{"compound": "Co₂Hf₃", "space_group": "#12", "method": "r²SCAN+SOC", "magneto-crystalline anisotropy energy density K_MCA [MJ/m³]": 0.45, "magnetocrystalline anisotropy energy [meV per magnetic atom]": 0.12}
{"compound": "CoCaSi₂", "space_group": "#166", "method": "r²SCAN+SOC", "magneto-crystalline anisotropy energy density K_MCA [MJ/m³]": -0.41, "magnetocrystalline anisotropy energy [meV per magnetic atom]": -0.18}
{"compound": "Fe₂BaAsP", "space_group": "#107", "method": "r²SCAN+SOC", "magneto-crystalline anisotropy energy density K_MCA [MJ/m³]": 0.027, "magnetocrystalline anisotropy energy [meV per magnetic atom]": 0.0084}
{"compound": "MnCu4Zn", "space_group": "P4/mmm", "method": "r²SCAN+SOC", "magneto-crystalline anisotropy energy density K_MCA [MJ/m³]": -0.43, "magnetocrystalline anisotropy energy [meV per magnetic atom]": -0.20}